Computed values

HSE gives the Cd3 Hg2 Se1 Te4 (11-20) surface [R3m] (film thickness 9.1 Å) a computed energy band gap of 1.7 eV.
HSE gives the Cl3 Cs1 Sr1 (1 0 0) surface [P4/mbm] (film thickness 3.9 Å) a computed energy band gap of 5.4 eV.
HISS predicts that O3 Ti1 Zn1 [Cmc2_1] has a computed energy band gap of 4.9 eV. In the lab, O3 Ti1 Zn1 (R-3) shows a band gap of 3.1 eV.
HSE03 predicts that the Pb4 S4 Se1 Sn1 (0 1 0) surface [Cm] (film thickness 6.3 Å) has a computed energy band gap of 0.7 eV.
HSE06+D3(BJ) predicts that NiTeS [P3m1] has a computed energy band gap of 0.0 eV.
HSE gives Cs2CdTiO4 [I-4] a computed energy band gap of 4.8 eV.
GAM predicts that MgHg3SeTe3 [P1] has a computed energy band gap of 0.0 eV.
HSE predicts that the Mg1 Mn2 Rh3 (1 1 0) surface [P4/mmm] (film thickness 8.5 Å) has a computed energy band gap of 0.0 eV.